Compound  System  Theory  Remark  Surface excess energy per unit area, averaged over the top and bottom surfaces and referenced to the crystal and free NH3 and H2O at 0 K [J/m2]  Energy measured from bulk monoclinic (P21/c) and reservoirs of free NH3 and H2O at 0 K [meV per cation]  Substitution energy relative to the bare film per 3 O replaced with 2 N, with NH3 as reactant and H2O as product (negative if favourable) [eV]
a free-standing (111) film of 5 cation layers cut from polar orthorhombic (Pca21) HfO2  polar axis c, with 1 × (3 O replaced by 2 N) on each face per 45 Å² cell  one-shot HSE06 on r²SCAN+rVV10 orbitals and geometries  not checked against measurements; includes the effect of the field from its faces' net charge  3.084  936.4  4.841